{"formula": "amorphous Si3N4, surface groups: 4.3 NH2/nm² + 4.3 NH/nm²", "case": "reaction N-H* + HfCl4 → N-HfCl3* + HCl at a full inhibitor layer of octylphosphonic acid (bound by OctPO3H2 + NH2* → PC8H18O3* + NH3; 4.3 per nm²), 1.16 nm² supercell, gas pressure 10 Pa", "xc": "transition-state theory on optB88-vdW//r2SCAN+rVV10", "remark": "not checked against measurements; from a constrained structure, not a true saddle; its edge-sharing tetrahedra may be unusually reactive; one patch of a glass that a learned potential made; the final products' energy is unknown; the slab has a lower form; with estimated vibrations", "log10 of the net rate per site in s⁻¹ at 150 °C, ignoring competing reactions": -42.3, "log10 of the net rate per site in s⁻¹ at 250 °C, ignoring competing reactions": -34.6, "log10 of the net rate per site in s⁻¹ at 350 °C, ignoring competing reactions": -29.3}
{"formula": "clean TiN (100) facet", "case": "reaction Mo(CO)6 → Mo(CO)5* + CO* at a full inhibitor layer of iodoethane (bound by EtI → C2H5* + I*; 1.7 per nm²), supercell area of 1.78 nm²", "xc": "rev-vdW-DF2//r2SCAN+rVV10", "remark": "not checked against measurements; its electronic state is in doubt; the inhibitors move aside, over an unknown barrier", "transition-state energy referenced to the reactants at infinite separation [eV]": -0.06, "activation energy from the adsorbed state [eV]": 0.99, "change in transition-state energy due to the inhibitor (inhibited − uninhibited, most favorable site on each) [eV]": 0.52, "ΔE_r for forming the adsorbed products from the non-interacting reactants [eV]": -0.89}
{"formula": "clean Cu(111)", "case": "H2O adsorbed on a full inhibitor layer of 1,2,4-triazole (bound by triazole → C2H2N3* + ½ H2; 5.4 per nm²), supercell area of 1.48 nm²", "xc": "optB88-vdW//r2SCAN+rVV10", "remark": "r2SCAN+rVV10 missed its lab check on layers' densities and losses; includes a rearrangement of the surface", "non-dissociative adsorption energy (negative if bound) [eV]": -0.20}
{"formula": "clean Mo(110)", "case": "reaction InCp → In* + C5H5* (InCp = (cyclopentadienyl)indium) at a full inhibitor layer of butanethiol (bound by BuSH → C4H9S* + ½ H2; 5.9 per nm²), supercell area of 1.54 nm²", "xc": "r2SCAN+rVV10", "remark": "not checked against measurements; other bonds change too; the inhibitors move aside, over an unknown barrier", "ΔE_r for forming the adsorbed products from the non-interacting reactants [eV]": 1.26}
{"formula": "Ge(100)-(2×1), with one H on each dimer atom versus amorphous SiO2 with 4.1 OH per nm²", "case": "initial uptake of Mo(CO)6 with no inhibitor, precursor at 10 Pa", "xc": "transition-state theory on HSE06-D3(BJ)//r2SCAN+rVV10 (no better than guessing on published processes)", "remark": "r2SCAN+rVV10 missed its lab check on sticking probabilities; first steps on ideal surfaces, not a film's selectivity; one patch of a glass that a learned potential made; the slab has a lower form; this approach missed its lab check on selectivity", "log10 of the uptake rate on H-terminated Ge normalized to that on SiO2 at 150 °C": -4.3, "log10 of the uptake rate on H-terminated Ge normalized to that on SiO2 at 250 °C": -3.2, "log10 of the uptake rate on H-terminated Ge normalized to that on SiO2 at 350 °C": -2.5}
{"formula": "methylated amorphous SiO2 (a model of SiOCH), with 2.8 Si-CH3 and 1.4 OH per nm², carrying the product of O-H* + Ru(dmpd)2 → O-Ru(dmpd)* + Hdmpd", "case": "H2 adsorbed, 1.45 nm² supercell, gas pressure 10 Pa", "xc": "transition-state theory on optB88-vdW//r2SCAN+rVV10", "remark": "not checked against measurements; one patch of a glass that a learned potential made; the precursor's own reaction is doubtful; the slab may have a lower form", "lg θ_eq for molecular adsorption at 250 °C, with no reactions considered": -6.3}
{"formula": "bare cubic TaN(100), distorted", "case": "reaction Hf(NMe2)4 → C8H23HfN4* + H* (by C-H scission, with the H going to the surface's N; Hf(NMe2)4 = tetrakis(dimethylamido)hafnium), 1.54 nm² cell", "xc": "r2SCAN+rVV10", "remark": "a structure isn't fully relaxed; the ideal slab's distortion is peculiar to this cell", "H–N bond length of the newly formed bond in the product [Å]": 1.03}
{"formula": "clean W(110)", "case": "MoCl5 adsorbed on a full inhibitor layer of benzenethiol (bound by PhSH → C6H5S* + ½ H2; 2.0 per nm²), less one molecule per cell,, 1.48 nm² supercell, gas pressure 10 Pa", "xc": "transition-state theory on rev-vdW-DF2//r2SCAN+rVV10", "remark": "not checked against measurements; with estimated vibrations", "lg θ_eq for molecular adsorption at 400 °C, with no reactions considered": 0.0}
{"formula": "amorphous HfO2 with 6.7 OH per nm²", "case": "Hf(NO3)4 adsorbed on a full inhibitor layer of butanethiol (bound by BuSH + OH* → C4H9S* + H2O; 3.3 per nm²), less one molecule per cell,, 1.19 nm² cell", "xc": "transition-state theory on r2SCAN+rVV10", "remark": "not checked against measurements; one patch of a glass that a learned potential made; with estimated vibrations", "E_a(molecular desorption, 250 °C) in the Arrhenius rate law [eV]": 1.67, "log10 of the prefactor of molecular desorption in s⁻¹ at 250 °C": 19.4, "log10 of the rate coefficient for molecular desorption in s⁻¹ at 150 °C": -0.6, "log10 of the rate coefficient for molecular desorption in s⁻¹ at 250 °C": 3.3, "log10 of the rate coefficient for molecular desorption in s⁻¹ at 350 °C": 5.8}
{"formula": "amorphous MoO3 with 4.1 OH per nm² (a model of molybdenum's native oxide)", "case": "HfCl4 adsorbed on a full inhibitor layer of pyridine (bound by pyridine → C5H4N* + H*; 2.0 per nm²), less one molecule per cell,, 1.46 nm² cell, gas at 10 Pa", "xc": "transition-state theory on rev-vdW-DF2//r2SCAN+rVV10", "remark": "not checked against measurements; a better pose may have been missed; one patch of a glass that a learned potential made; with estimated vibrations", "lg θ_eq for molecular adsorption at 250 °C, with no reactions considered": -0.1}
{"formula": "hydroxylated m-ZrO2(-111) surface (4.5 bridging OH/nm²)", "case": "reaction O-H* + Zr(NMe2)4 → O-Zr(NMe2)3* + HNMe2 (Zr(NMe2)4 = tetrakis(dimethylamido)zirconium) at a full inhibitor layer of aniline (bound by aniline + OH* → C6H6N* + H2O; 2.3 per nm²), less one molecule per cell,, supercell area of 1.33 nm²", "xc": "optB88-vdW//r2SCAN+rVV10", "remark": "not checked against measurements; other bonds change too", "transition-state energy referenced to the reactants at infinite separation [eV]": -2.12, "activation energy from the adsorbed state [eV]": -0.04, "change in transition-state energy due to the inhibitor (inhibited − uninhibited, most favorable site on each) [eV]": 0.22, "ΔE_r for forming the adsorbed products from the non-interacting reactants [eV]": -2.32, "ΔE, separated reactants → separated products [eV]": -2.31}
{"formula": "disordered RuO2 adlayer on Ru(0001) with surface OH coverage of 3.8 per nm² (model of native RuOx on Ru)", "case": "reaction O-H* + Ru(tmm)(CO)3 → O-Ru(CO)3(tmm·H)* (Ru(tmm)(CO)3 = tricarbonyl(trimethylenemethane)ruthenium) at a full inhibitor layer of acetylacetone (enol) (bound by Hacac + OH* → C5H7O2* + H2O; 2.5 per nm²), 1.57 nm² supercell, gas pressure 10 Pa", "xc": "transition-state theory on rev-vdW-DF2//r2SCAN+rVV10", "remark": "not checked against measurements; its electronic state is in doubt; one patch of a glass that a learned potential made; with estimated vibrations", "log10(k/s⁻¹) from the adsorbed state at 250 °C": -8.0}
{"formula": "a-InGaZnO4 (6.9 OH/nm²)", "case": "reaction Hf(OtBu)4 → Hf(OtBu)3* + OtBu* (with one of the surface's OH pulled off it and onto the Hf in the product's settled form; Hf(OtBu)4 = tetrakis(tert-butoxo)hafnium), 2.33 nm² supercell, gas pressure 10 Pa", "xc": "transition-state theory on ωB97M-V//r2SCAN+rVV10", "remark": "r2SCAN+rVV10 missed its lab check on sticking probabilities; a lower path may exist; includes a rearrangement of the surface; one patch of a glass that a learned potential made; the adsorbed molecule has a nearly broken bond; the product can fall back, so it assumes a further step that takes 1 s; the slab has a lower form; with estimated vibrations", "log10 of the net rate per site in s⁻¹ at 150 °C, ignoring competing reactions": -11.9, "log10 of the net rate per site in s⁻¹ at 250 °C, ignoring competing reactions": -9.9, "log10 of the net rate per site in s⁻¹ at 350 °C, ignoring competing reactions": -8.5, "log10 of the net rate per site in s⁻¹ at 450 °C, ignoring competing reactions": -7.6}
{"formula": "(2×1)-reconstructed Si0.5Ge0.5(100) with each dimer atom capped by one H", "case": "bis(ethylcyclopentadienyl)ruthenium adsorbed, supercell area of 1.22 nm²", "xc": "transition-state theory on rev-vdW-DF2//r2SCAN+rVV10", "remark": "not checked against measurements; one random arrangement of the alloy", "E_a(molecular desorption, 250 °C) in the Arrhenius rate law [eV]": 0.52, "log10 of the rate coefficient for molecular desorption in s⁻¹ at 150 °C": 11.0, "log10 of the rate coefficient for molecular desorption in s⁻¹ at 250 °C": 12.2, "log10 of the rate coefficient for molecular desorption in s⁻¹ at 350 °C": 13.0}
{"formula": "wurtzite CoO(0001) with 5.7 bridging OH per nm² (a model of cobalt's native oxide)", "case": "reaction [C4H9O3P]H* + Ru(EtCp)2 → [C4H9O3P]Ru(EtCp)* + EtCpH (Ru(EtCp)2 = bis(ethylcyclopentadienyl)ruthenium) at a full inhibitor layer of butylphosphonic acid (bound by BuPO3H2 → PC4H10O3* + H*; 2.8 per nm²), 1.40 nm² cell, gas at 10 Pa", "xc": "transition-state theory on HSE06-D3(BJ)//r2SCAN+rVV10", "remark": "not checked against measurements; an unconfirmed saddle; the product can fall back, so it assumes a further step that takes 1 s; the separated products may be too high; with estimated vibrations", "log10 of the net rate per site in s⁻¹ at 150 °C, ignoring competing reactions": -19.4, "log10 of the net rate per site in s⁻¹ at 250 °C, ignoring competing reactions": -14.9, "log10 of the net rate per site in s⁻¹ at 350 °C, ignoring competing reactions": -12.2}
{"formula": "amorphous WO3 (OH coverage 4.1 nm⁻²) as native tungsten oxide, functionalized via O-H* + MoO2Br2 → O-MoO2Br* + HBr", "case": "reaction MoO2Br* + H2 → MoHOBr(OH)*, supercell area of 1.46 nm²", "xc": "r2SCAN+rVV10", "remark": "one patch of a glass that a learned potential made", "q_Bader of the reacting Mo atom at the transition state [e]": 2.54, "q_Bader of the reacting O atom at the transition state [e]": -0.94}
{"formula": "Si(100)-(2×1) surface with one NH2 and one H per dimer and all NH2 groups aligned on one side of the row", "case": "reaction Si-H* + Hf(MeCp)2Me(OMe) → Si-Hf(MeCp)2(OMe)* + CH4 (Hf(MeCp)2Me(OMe) = methoxo(methyl)bis(methylcyclopentadienyl)hafnium), supercell area of 1.18 nm²", "xc": "rev-vdW-DF2//r2SCAN+rVV10", "remark": "r2SCAN+rVV10 missed its lab check on barriers; crowded by its periodic images", "activation energy from the adsorbed state [eV]": 1.51}
{"formula": "amorphous Al2O3 with 7.2 OH per nm²", "case": "reaction MoCl5 → MoCl4* + Cl* at a full inhibitor layer of FC6H4NH2 (bound by FC6H4NH2 + OH* → C6H5NF* + H2O; 3.6 per nm²), 1.11 nm² cell", "xc": "HSE06-D3(BJ)//r2SCAN+rVV10", "remark": "not checked against measurements; an unconfirmed saddle; one patch of a glass that a learned potential made; the adsorbed precursor is ionized, so this holds only at about one per cell; the slab has a lower form", "activation energy from the adsorbed state [eV]": 1.27}
{"formula": "clean Ru(0001)", "case": "reaction Ru(tmm)(CO)3 → C7H5O3Ru* + H* (by C-H scission; Ru(tmm)(CO)3 = tricarbonyl(trimethylenemethane)ruthenium) at a full inhibitor layer of p-toluidine (bound by toluidine → C7H8N* + ½ H2; 1.9 per nm²), 1.57 nm² supercell, gas pressure 10 Pa", "xc": "transition-state theory on rev-vdW-DF2//r2SCAN+rVV10", "remark": "not checked against measurements; the inhibitors move aside, over an unknown barrier; with estimated vibrations", "Arrhenius activation energy for reaction from the adsorbed state (250 °C) [eV]": 1.26, "log10(k/s⁻¹) from the adsorbed state at 250 °C": 0.3, "log10 of the reaction probability per impingement at T = 250 °C": -14.1}
{"formula": "Ge(100) (2×1) reconstructed surface with every dimer atom capped by one H", "case": "reaction aniline → NHPh* + H* (by N-H scission), 1.28 nm² supercell, gas pressure 10 Pa", "xc": "transition-state theory on HSE06-D3(BJ)//r2SCAN+rVV10", "remark": "r2SCAN+rVV10 missed its lab check on sticking probabilities; the product can fall back, so it assumes a further step that takes 1 s", "log10 of the net rate per site in s⁻¹ at 150 °C, ignoring competing reactions": -12.6, "log10 of the net rate per site in s⁻¹ at 250 °C, ignoring competing reactions": -12.8, "log10 of the net rate per site in s⁻¹ at 350 °C, ignoring competing reactions": -12.9, "log10 of the net rate per site in s⁻¹ at 450 °C, ignoring competing reactions": -13.0}
{"formula": "Co(0001), with a full layer of H in fcc hollows", "case": "reaction Ru(tmm)(CO)3 → C7H5O3Ru* + H* (by C-H scission; Ru(tmm)(CO)3 = tricarbonyl(trimethylenemethane)ruthenium), 0.84 nm² cell", "xc": "RPBE//r2SCAN+rVV10", "remark": "r2SCAN+rVV10 missed its lab check on barriers", "activation energy from the adsorbed state [eV]": 2.79, "transition-state energy referenced to the reactants at infinite separation [eV]": 3.06}
{"formula": "a-TiO2 (4.1 OH/nm²)", "case": "reaction Ru(acac)2(CO)2 → Ru(acac)(CO)2* + acac* (Ru(acac)2(CO)2 = bis(acetylacetonato)dicarbonylruthenium), supercell area of 1.46 nm²", "xc": "optB88-vdW//r2SCAN+rVV10", "remark": "not checked against measurements; one patch of a glass that a learned potential made", "ΔE, separated reactants → adsorbed products, annealed surface [eV]": -1.16}